Computed values

In2GaSb2P in Cm by PBE → formation energy -0.2 eV/atom
Mg2SSe6Sn, 2D slab by PW91 → formation energy -0.5 eV/atom
AgSbS2 (silver antimony sulfide) in R3m, #160 by MACE-MPA-0 (machine-learned potential) → formation energy -0.1 eV/atom; vs lab value: AgSbS2 (phase not stated): formation enthalpy = -103 kJ/mol (298 K, EMF)
MgTe2Zn in Cm, #8 by PBEsol → formation energy -0.6 eV/atom
Fe3GeSiY2 in Pmma, #51 by PBE → formation energy -0.5 eV/atom
Au2BaMn in P4/mmm, #123 by SevenNet-l3i5 (machine-learned potential) → formation energy -0.2 eV/atom
AgBF4 (silver tetrafluoroborate) in Cmcm, #63 by LAK (remark: doubtful: it includes the strain energy of another functional's geometry) → formation energy -2.6 eV/atom
BiKO6Ti2 in P4/mmm, #123 by MACE-MPA-0 (machine-learned potential) → formation energy -2.5 eV/atom